Simulation summary

[r2SCAN+rVV10] C10H12F6NO2P (P-1): hole effective mass at 7° from the c axis = 6.3 m0, hole effective mass at 10° from the normal to the bc plane = 12 m0
[r2SCAN] Li3HfV2S6 (C2/m): m_h* (16° from a) = 1.7 m0, hole effective mass along the b axis = 3.9 m0, effective mass of holes at 16° to the ab-plane normal = 4.4 m0
[r2SCAN] barium plutonate (Pnma): m_h* along a = 2.1 m0, m_h* along c = 2.2 m0, hole effective mass along the b axis = 2.9 m0
[r2SCAN] AgCoS₂ (P6₃/mmc): m_h* (ab plane) = 3.5 m0, m_h* along c = 1.2 m0
[r2SCAN+rVV10] ordered Hf₀.₂₅Zr₀.₇₅Se₂ (R3̄m): m_h* (ab plane) = 0.29 m0, m_h* along c = 1.4 m0
[r2SCAN] Ce2MgN2Se2 (C2/m): effective mass of holes at an angle of 14° to [101̄] = 0.35 m0, effective mass of holes at an angle of 17° to [101] = 0.97 m0, hole effective mass along the b axis = 2.2 m0
[r2SCAN+rVV10] FrGdSe2 (R-3m): m_h* (ab plane) = 0.67 m0, m_h* along c = 4.7 m0
[r2SCAN+U] Cr₂Ti₇O₁₇ (P1̄): hole effective mass along the b axis = 9.9 m0